Calculated properties

crystal; space group; system; theory; γ_surf [J m-2]
neodymium indium telluride (Nd10In3Te3); #189; (0001) surface; r2SCAN; 0.7
neodymium cobalt boride (NdCo12B6); #166; (13-41) surface; r2SCAN; 2.5
hexagonal Mg2Ni(10-15) surface; -; nonmagnetic calculation; r2SCAN; 1.2
erbium platinum silicide (ErPtSi); #62; (210) surface; r2SCAN; 1.6
Ta4NiGa; P4/nbm; (221) surface, no spin; r2SCAN; 2.8
Ho2O2Se(001) surface; #139; -; r2SCAN; 1.0
Rb-Ni-In compound RbNi2In9; #191; (30-31) surface, nonmagnetic calculation; r2SCAN; 0.6
BST50(101) surface; #123; -; r2SCAN+U; 1.2
MnFeB; C2/m; (20-1) surface; r2SCAN; 2.4
lithium calcium iron nitride (LiCaFeN2); #14; (11-1) surface; r2SCAN; 1.1
sodium manganese titanium sulfide (Na2MnTiS4); #10; (010) surface; r2SCAN; 0.5
Ta-Cu-Al compound TaCuAl; #38; (011) surface; r2SCAN; 2.4